Computed values

Zr₄FeCu₃ [#123] by PBEsol → transverse wave speed cT in a polycrystalline solid 2.007 km s⁻¹, Debye characteristic temperature from elastic data 265.7 K
SrIrCuZn [R3m] by r2SCAN → atomic volume 21.2 A^3/atom
GaNbO₄ [#12], Al_Ga center, 1 in 6 by r²SCAN0 (remark: doubtful: the cell isn't fully relaxed) → computed maximum gap around the Fermi energy 6.336 eV, computed ε(lowest unoccupied) − ε(highest occupied) 6.336 eV
ZrPdSb [#62], neutral Pd_Zr center, 24-atom cell by PBEsol → DOS near EF (about ±0.4 eV) 0.480 states/eV per atom
SrAuBi₂, (100) film, about 7 Å thick (on the ordered crystal's own axes) by PBEsol (remark: doubtful) → DOS near EF (about ±0.2 eV) 0.608 states/eV per atom
Nb2MoVS8 [P-6m2], Br substituting for S (site 2 of 4), 1 in 24 by PBEsol+DMFT → largest lasting magnetic moment of any d shell in the paramagnetic regime 0.587 μ_B, largest unscreened (instantaneous) d-shell local moment 1.843 μ_B
TaCo [Cmcm], (010) surface, 8.3 Å film by HISS → WF 3.84 eV
Ga₂Al₂NP₃ [#156] by PBEsol → formation energy from the elements -0.43 eV/atom
ZrIr₂ [#141], (001) slab, 12.3 Å film by MGGAC → WF 4.68 eV
HfZn8 [I4/mmm], (100) surface, 8.3 Å film by vdW-DF-C09 → WF 4.00 eV
La₂AgCu [#123], (110) slab, 7.9 Å film by r2SCAN → DOS near EF (about ±0.2 eV) 1.036 states/eV per atom
SnGe₁₁ [#25], neutral Geᵢ center, 24-atom cell, Ge-rich by mBEEF (remark: doubtful: it includes the strain energy of another functional's geometry) → defect formation energy 3.53 eV